{"compound": "Co4Cu3Al7", "space_group": "P3m1", "system": "+0.8% uniaxial strain along [11-20]", "method": "DFT-PBE", "electronic density of states near the Fermi level (within about 0.4 eV) [states/eV per atom]": 0.634, "spin polarisation near the Fermi level [%]": -30.96, "maximum spin magnetic moment on a single atom [Bohr magnetons]": 1.180, "E_strain [meV atom⁻¹]": 0.352, "longitudinal stress in uniaxial tension (+) or compression (−) [GPa]": 1.027}
{"compound": "trigonal Co2YLaO6", "space_group": "P-3m1", "method": "DFT-PBEsol", "remark": "not the ground state", "spin polarisation near the Fermi level [%]": -81.12}